Simulation summary

Crystal	Space group	Case	Functional	Result
Sc2InS	#166	-1.5% uniaxial strain along [1-100]	MS0	DOS within ~0.2 eV of E_F 0.472 states/eV per atom; mean Fermi speed 4.269 10⁵ m/s
C15 HfW2	Fd-3m	-	r2SCAN	DOS within ~0.2 eV of E_F 0.398 states/eV per atom